formula & symmetry & functional & remark & result \\
\hline
Na2Li2ZrS2O2 & C2/m & HSE06 & - & average bond length from O to its 3 closest atoms 2.083 Å; average bond length from S to its 3 closest atoms 2.317 Å \\
Ni5S7O & Cm & r2SCAN & - & average bond length from O to its 3 closest atoms 1.949 Å; average bond length from S to its 3 closest atoms 2.234 Å \\
Ni5O8 & C2/m & r2SCAN & not the ground state & average bond length from O to its 3 closest atoms 1.881 Å \\